Computed values

| Compound | Space group | Case | Method | Remark | Result |
|---|---|---|---|---|---|
| CdFrP | #129 | (100) face, 20.2 Å thin film | r²SCAN | - | E_vac − E_CBM 2.34 eV |
| Pt7Ni4 | P-1 | - | r²SCAN | doubtful | cell volume per atom 13.9 Å3/atom |